Computed values

pristine monoclinic HfO2(001), surface Hf atom (bonded to 4 O, and to C and F of the adsorbate; 0.8 Å below the adsorbate-free surface's top heavy atom) beside intact adsorbed hexafluorobutadiene, adsorbate coverage of 0.95 per nm² by r²SCAN ΔSCF on r²SCAN+rVV10 geometries (remark: its lab check passed, but had no case like this; the surface is metastable, as it has a lower form; at best metastable, as a reacted form is lower; a bond of the surface opens; less sure for a transition metal in a compound) → E_B(Hf 4f7/2) − E_B(substrate Hf 4f7/2) -0.12 eV, initial-state contribution to the Hf 4f7/2 core-level shift relative to the substrate peak -0.28 eV, final-state contribution to the Hf 4f7/2 core-level shift relative to the substrate peak 0.16 eV